Calculated properties

Task: estimate the SevenNet-l3i5 (machine-learned potential) result for Sc$_{3}$InO$_{6}$ (R3).
Answer: compression modulus 167 GPa

Q: What does r2SCAN-L give for CrCo$_{2}$Ge (Fm$\bar{3}$m)?
A: The atomic volume is 11.6 Å^3/atom.

Q: What does GGA-PBEsol give for SnZnS2 (P-3m1)?
A: The atomic volume is 19.7 Å^3/atom.

Task: estimate the r2SCAN meta-GGA result for Sc$_{2}$Al$_{3}$SiGe (P$\bar{1}$) (+4.5% (001) biaxial strain).
Answer: atomic volume 18.4 Å^3/atom

Task: estimate the CHGNet 0.3.0 (machine-learned potential) result for Ba$_{2}$Fe$_{2}$OSe$_{2}$Cl$_{2}$ (I4/mmm).
Answer: lowest zone-centre optic mode frequency (negative when imaginary) 50.83 cm-1

Q: What does PET-OMat-S (machine-learned potential) give for HfIrIn$_{5}$ (P4/mmm)?
A: The c$_{44}$ is 32.21 GPa, the Hill-averaged Poisson ratio is 0.339, the longitudinal sound velocity v$_{l}$ (polycrystalline) is 3.507 km/s, the polycrystalline transverse sound velocity is 1.729 km/s and the Θ$_{D}$ (elastic) is 205.4 K.

Q: What does HSE06 hybrid DFT give for TiPt2Al5 (P2/m) (remark: without LO-TO splitting)?
A: The ω$_{max}$(Γ) is 393 cm-1.

Task: estimate the r2SCAN meta-GGA result for AuPAs (P2$_{1}$3).
Answer: density of states N(E) averaged over approximately E$_{F}$ ± 0.4 eV 0.417 states/eV per atom, modulus of rigidity (Hill average) 37.30 GPa, Hill Young's modulus E$_{H}$ 100.5 GPa, c$_{11}$ 169.5 GPa, c$_{12}$ 80.64 GPa and c$_{44}$ 33.18 GPa

Task: estimate the PET-OMAD-S (machine-learned potential) result for NbW (Cmmm).
Answer: E − E(Fd$\bar{3}$m ordering) 19.48 meV atom⁻¹

Task: estimate the GGA-PBEsol result for double perovskite Ba2MgUO6 (+2% biaxial strain in the (111) plane).
Answer: low-frequency dielectric constant 25.6

Task: estimate the r2SCAN meta-GGA result for CaTiPb$_{2}$O$_{6}$ (P4mm) (+0.75% (001) biaxial strain).
Answer: a 3.935 angstrom, c-axis length 9.068 angstrom, mass density 7.077 g/cc, mean NN distance 2.075 angstrom, shortest bond length from Ti to its first coordination sphere 1.734 angstrom and longest center-to-vertex distance in the Ti coordination polyhedron 1.734 angstrom

Q: What does r2SCAN meta-GGA give for PbTaNbV$_{2}$O$_{11}$ (R3m) (-1% (0001) biaxial strain)?
A: The strain along the (0001) plane normal is 0.935 %.

Q: What does SevenNet-0 (machine-learned potential) give for HfFeGa2 (Cmcm) (remark: without LO-TO splitting)?
A: The ω$_{max}$(Γ) is 239 cm-1.

Q: What does PET-OMat-S (machine-learned potential) give for Zr$_{2}$Ru$_{3}$IrSi$_{2}$Ge (Amm2)?
A: The formation energy is -0.71 eV atom⁻¹.

Q: What does HSE12s give for MnP-type ZrTe (Pnma) (under an applied pressure of 2 GPa)?
A: The density of states N(E) averaged over approximately E$_{F}$ ± 0.2 eV is 0.313 states/eV per atom.

Task: estimate the HSE06 hybrid DFT result for Sr$_{2}$In$_{6}$Pb (P$\bar{3}$m1) (remark: doubtful: it includes the strain energy of another functional's geometry).
Answer: formation energy -0.33 eV atom⁻¹